| crystal | symmetry | system | functional | remark | result |
|---|---|---|---|---|---|
| gas-phase reaction Rh(allyl)(chd) → Rh(chd) + allyl | - | chd: 1,3-cyclohexadiene | a collision-limit estimate on PBE0-D3(BJ) | not checked against measurements; a structure keeps a stray imaginary mode | log10 of an upper bound on the high-pressure rate constant in s⁻¹ (200 °C) -16.8; log10 of an upper bound on the high-pressure rate constant in s⁻¹ (300 °C) -10.3; log10 of an upper bound on the high-pressure rate constant in s⁻¹ (400 °C) -5.8 |
| Ru | P6$_{3}$/mmc, hexagonal | Sc substituting for Ru at the I2 intrinsic stacking fault on (0001) | r²SCAN | this method missed its lab check | change in the fault energy per 1% of sites (estimated for a dilute random solution) -30.3 mJ/m² |
| methylated amorphous SiO$_{2}$ with 2.8 × 10¹⁴ Si-CH$_{3}$/cm² and 1.4 × 10¹⁴ OH/cm² (SiOCH model) | - | reaction O-H* + IiPr → O* and (IiPr·H)* (IiPr = 1,3-diisopropylimidazol-2-ylidene), cell footprint 1.45 nm² | optB88-vdW//r²SCAN+rVV10 | not checked against measurements; one patch of a glass that a learned potential made; the slab may have a lower form | reaction energy (from the separated reactants to the adsorbed products) -1.92 eV |
| TiN(111), with a full layer of O in the places of the next N, and H on one O in three | - | tetrakis(dimethylamido)hafnium adsorbed, 0.93 nm² cell, gas at 10 Pa | transition-state theory on r²SCAN+rVV10 | not checked against measurements; a lower, reacted state exists | log10 of the equilibrium fractional coverage by the intact molecule, ignoring reactions (250 °C) -8.8 |
| amorphous In-Ga-Zn oxide (In:Ga:Zn = 4:2:3) | - | O atom (bonded to 2 In and 1 Ga at 1.84 to 2.20 Å), defect-free, quenched sample 1 | r²SCAN | such values missed their lab check; a learned potential made the glass | quadrupole coupling C_Q of ¹⁷O 5.43 MHz; field-gradient asymmetry η 0.21 |
| Cu | Fm$\bar{3}$m, cubic | freestanding 0.72-nm-thick (100)-oriented thin film, slab of 4 atomic layers, ordered N adlayer (7.8 atoms/nm²) on the top surface, 300 K, transport along [011] | RPBE on rescaled r²SCAN geometries | not checked against measurements | ballistic conductance per width (Fermi level shifted by -0.2 eV) 5.25 G₀/nm; ballistic conductance per width (Fermi level shifted by -0.1 eV) 4.98 G₀/nm; ballistic conductance per width (Fermi level shifted by +0.1 eV) 5.17 G₀/nm; ballistic conductance per width (Fermi level shifted by +0.2 eV) 5.33 G₀/nm |
| hexagonal GaN | - | Sb on the Ga site (Sb$_{\mathrm{Ga}}$), charge 0, atom: N with 3 Ga at 1.94 to 1.97 Å and 1 Sb at 2.09 Å, 2.1 Å from the defect | HSE06 ΔSCF on r²SCAN geometries | such values missed their lab check | core-level N 1s binding-energy shift (relative to the perfect crystal) 0.10 eV |
| amorphous In-Zn oxide (In:Zn = 1:3) | - | O atom (bonded to 1 In and 3 Zn; 3.06 Å from the defect) at an O vacancy holding one H (charge +1; as H on metal; the missing O was bonded to 3 In and 1 Zn; nearest metals Zn at 2.0 Å, In at 2.1 Å, In at 2.2 Å, In at 2.7 Å and Zn at 2.8 Å) | r²SCAN | such values missed their lab check; a learned potential made the glass; the sign means little, as η is near 1 | quadrupole coupling C_Q of ¹⁷O 2.89 MHz; field-gradient asymmetry η 0.93 |
| free pair of neutral boron and aluminum atoms | - | best candidate found for the electronic ground state | scalar-relativistic r²SCAN | - | highest occupied orbital energy (0.7 Å apart) -6.22 eV; highest occupied orbital energy (0.8 Å apart) -6.14 eV; highest occupied orbital energy (0.9 Å apart) -6.15 eV; highest occupied orbital energy (1 Å apart) -6.11 eV; highest occupied orbital energy (1.1 Å apart) -5.66 eV; highest occupied orbital energy (1.2 Å apart) -5.22 eV |
| the gas-phase dissociation Ru(CO)4(NCMe)⁺ → Ru(CO)3(NCMe) + CO⁺ | - | NCMe: acetonitrile | ωB97M-V//ωB97X-D3(BJ) | not checked against measurements | dissociation energy at 0 K 8.90 eV |
| vapor-phase exchange reaction of NbCl$_{5}$ with SiH$_{3}$N(CH$_{3}$)$_{2}$ yielding Nb(N(CH$_{3}$)$_{2}$)Cl$_{4}$ and SiH$_{3}$Cl | - | - | r²SCAN-D4//ωB97X-D3(BJ) | not checked against measurements | reaction enthalpy at 298 K -42.7 kJ/mol |
| one Pd atom adsorbed on 6% biaxially tensile-strained free-standing pristine monolayer 1H-WSe$_{2}$ | - | adsorption geometry, 81-atom sheet under periodic boundary conditions | r²SCAN+rVV10 | - | highest filled level relative to the vacuum (on the atom's side) -5.15 eV; lowest empty level relative to the vacuum (on the atom's side) -4.45 eV |